Calculated properties

## CaTiSeO6 (space group P312)
DD-PBE0 results
calculated lowest direct bandgap: 4.472 eV

## ordered Mg0.125Zn0.875O (space group Cm), (100) biaxial strain, ε = +0.8%
HSE06@PBE results
calculated lowest direct bandgap: 2.820 eV

## Al3N2As (space group Cmc21), +2.25% biaxial strain in the (001) plane, other dimensions held
DFT (LDA) results
calculated lowest direct bandgap: 1.972 eV

## BaTi2O5 (space group Pnma)
evGW@r²SCAN results
calculated lowest direct bandgap: 5.779 eV

## RbKOsO2F4 (space group Cm), pressurized to 16 GPa
HSEsol results
calculated lowest direct bandgap: 3.081 eV

## KTlBr2 (space group R-3m)
SOGGA11-X results
calculated lowest direct bandgap: 5.644 eV
arithmetic mean of the Voigt and Reuss shear moduli: 7.51 GPa
Hill Young's modulus EH: 19.77 GPa
C11: 26.99 GPa
C12: 11.04 GPa
C13: 15.15 GPa

## AlIn2Se3 (space group P1), uniaxial strain ∥ [010]: +3.6%, transverse dimensions constant
HSE06+D3 results
calculated lowest direct bandgap: 1.512 eV
E_strain: 8.089 meV atom⁻¹
σ_uniaxial (tensile > 0): 2.478 GPa

## Cd2Zn3S2Se3 (space group Imm2)
DFT-r2SCAN results
calculated lowest direct bandgap: 1.484 eV

## CH3SiNO (space group Pnma), pressurized to 2 GPa
HSE06+D3(BJ) results
calculated lowest direct bandgap: 7.052 eV

## ordered MoTe1.25S0.75 (space group Cm)
optB88-vdW results
calculated lowest direct bandgap: 1.019 eV

## AgAlHBr3 (space group P1)
DD-r²SCANH results
calculated lowest direct bandgap: 6.813 eV

## KCd2Zn2As3 (space group R-3m)
vdW-DF-cx results
remark: doubtful: the gap is so narrow that the bands may be crossed or inverted
calculated lowest direct bandgap: 0.052 eV

## C7H5P (space group Pc)
r²SCAN+rVV10 results
calculated lowest direct bandgap: 3.506 eV

## Y3ScO6 (space group R-3)
DFT-HSE06 results
calculated lowest direct bandgap: 6.219 eV

## NaInPH (space group P63mc)
TPSSh results
calculated lowest direct bandgap: 2.222 eV

## SnGeSeTe (space group R3m), +3% uniaxial strain along [0001]
rVV10 results
calculated lowest direct bandgap: 0.508 eV